{"formula": "GeSi2C2Sn", "sg": "P3m1", "case": "v(Sn)^0 defect, pure-element reservoirs, 24-atom supercell", "xc": "PET-MAD-S 1.6 (machine-learned potential)", "E_form [eV]": 4.69}
{"formula": "GaIn2N3", "sg": "P3m1", "case": "Cd(In) defect (site 1 of 4), with 6.25% cadmium", "xc": "DFT-PBE", "length of lattice vector a [Å]": 3.455, "unit cell dimension c [Å]": 17.02, "mean distance between the dopant and its 4 nearest neighbours [Å]": 2.226, "lattice volume change on a per-atom basis [%]": 0.086}
{"formula": "HgBa", "sg": "Pm-3m", "xc": "PW91", "N(E) within ~0.2 eV of E_F [states/eV per atom]": 0.686, "mean magnitude of the group velocity on the Fermi surface [10⁵ m/s]": 6.831}
{"formula": "(10-11) PtTe surface", "sg": "R-3m", "case": "13.5 Å thin film", "xc": "MACE-MPA-0 (machine-learned potential)", "surface energy σ [J/m²]": 0.68}
{"formula": "(010) VWNb2O8 surface", "sg": "Cmm2", "case": "6.8 Å thin film", "xc": "revPBE", "remark": "not the ground state", "work function φ [eV]": 4.71}
{"formula": "ordered AlP0.75Sb0.25", "sg": "P1", "case": "Ge(P) defect (site 2 of 3), site fraction 1/12", "xc": "PBE+D3(BJ)", "remark": "doubtful: it includes the strain energy of another functional's geometry", "substitution energy E_sub [eV]": 1.88}
{"formula": "Al7Co", "sg": "P2/m", "xc": "DFT (LDA)", "N(E) within ~0.2 eV of E_F [states/eV per atom]": 0.474}
{"formula": "ordered NbAs0.5P0.5", "sg": "Pmm2", "xc": "DFT-PBEsol", "formation enthalpy [eV per atom]": -0.92}